BaSrLaBiO6 (Pc)
functional: r²SCAN
mean Bader basin volume (Ba): 23.8 Å³
mean Bader basin volume (Sr): 16.0 Å³
mean Bader basin volume (La): 19.6 Å³
mean Bader basin volume (Bi): 12.6 Å³
mean Bader basin volume (O): 15.3 Å³

Na2CuHgCl6 (P1)
functional: r2SCAN+U+rVV10
nearest neighbours (Cu–Cl): 2.28 Å
nearest neighbours (Hg–Cl): 2.38 Å
nearest neighbours (Na–Cl): 2.68 Å

Li3Mn3CrO8 (C2/m)
functional: r2SCAN+U shifted to the HSE06 gap
refractive index at 589 nm (nearly perpendicular to the ab plane): 2.13
refractive index at 589 nm (along b): 2.48
refractive index at 589 nm (at 8° from a): 2.55

NaTlUCl6 (P-31c)
functional: r2SCAN+U
net moment: 0.22 μB per atom

K2NpPuBr8 (P-1)
functional: r2SCAN+rVV10
effective density of valence states at 300 K: 7.2e+20 per cm³
distance to the next valence band of its spin: 0.10 eV
distance to the valence top of the other spin: 1.80 eV

W5Ge3 (I4/mcm)
functional: r²SCAN
bulk modulus: 256 GPa

SrDyF5 (C2/c)
functional: r²SCAN
nearest neighbours (Dy–F): 2.24 Å
nearest neighbours (Sr–F): 2.53 Å

ScTi2In (Cmcm)
functional: r²SCAN
log moment slope with log volume: 0.40
hydrostatic bulk modulus: 86.0 GPa